DFT results

With DFT (PBEsol), we obtain for Co₅Mo₃ (P4/mmm) (remark: doubtful: it relaxed to a cell whose proportions differ from the given one's by over 8%) a volume of 12.1 Å³ per atom.